Calculated properties

Compound, Case, Method, Remark, Result
self-trapped-hole peroxide state (q = +2) in amorphous In₂O₃, "on atoms within a few Å of an O site at the top of the valence band, originally bonded to In at 2.03 Å, In at 2.07 Å, In at 2.07 Å", HISS, "a learned potential made the glass; not checked against measurements, and a related check on crystals missed; a single hole may be bound too weakly; one site in one model", U_eff -1.00 eV
palladium–bismuth neutral-atom pair in isolation, "lowest electronic state found, spin-unrestricted", scalar-relativistic r2SCAN, -, ⟨S²⟩ value at R = 0.9 Å 0.76; ⟨S²⟩ value at R = 1 Å 0.76; ⟨S²⟩ value at R = 1.1 Å 0.76; ⟨S²⟩ value at R = 1.2 Å 0.76; ⟨S²⟩ value at R = 1.3 Å 3.76; ⟨S²⟩ value at R = 1.4 Å 3.76
pristine am-InGaZnO₄ surface, "C atom (in C2H8NSi; bonded to 3 H and N; C-N 1.48 Å) of reacted SiH3(NMe2) (split into C2H8NSi (on O and Zn) and H (on Ga)), coverage 0.86 per nm²", r2SCAN ΔSCF on r2SCAN+rVV10 geometries, "not checked against measurements; one small patch, and a learned potential made the glass; other products may be lower", core-level C 1s binding-energy shift (relative to C bonded to 3 H and N in gaseous SiH3(NMe2)) 0.54 eV; initial-state part of the C 1s shift (relative to C bonded to 3 H and N in gaseous SiH3(NMe2)) 1.91 eV; final-state (screening) part of the C 1s shift (relative to C bonded to 3 H and N in gaseous SiH3(NMe2)) -1.37 eV
amorphous In-Ga-Zn oxide (In:Ga:Zn = 3:2:1), "O atom (bonded to 2 In and 1 Ga at 1.83 to 2.11 Å), defect-free, quenched sample 2", HSE06 on r2SCAN geometries, such values missed their lab check; a learned potential made the glass, ¹⁷O quadrupolar coupling constant C_Q 5.43 MHz